DFT results

Task: estimate the DFT-LDA result for trigonal Ti<sub>2</sub>HfCN<sub>2</sub> in No. 164.
Answer: cell length a 3.067 Å, c 7.411 Å, volumetric mass density 8.643 g cm⁻³, average nearest-neighbor distance 2.149 Å and min. internuclear distance 2.120 Å

Q: What does GGA-PBEsol give for Ta substituting for Nb in NbW2Mo in Pmmm (12.5% Ta)?
A: The cell length a is 3.169 Å, the lattice parameter b is 4.471 Å, the c is 4.509 Å, the avg. dopant–NN distance (8 neighbors) is 2.751 Å and the relative change in mean atomic volume is -0.008 %.

Q: What does GGA-PBEsol give for Ga substituting for Si in PbSiGe2 in P-4m2 (25% Ga)?
A: The cell length a is 4.160 Å, the c is 6.037 Å, the avg. dopant–NN distance (4 neighbors) is 2.466 Å and the relative change in mean atomic volume is 0.898 %.

Task: estimate the r2SCAN+D3(BJ) result for Al replacing Sn in trigonal ZrSnSSe<sub>3</sub> in No. 156 (on 1 of 4 sublattice sites).
Answer: cell length a 3.726 Å, c 12.31 Å, avg. dopant–NN distance (6 neighbors) 2.584 Å and relative change in mean atomic volume -2.137 %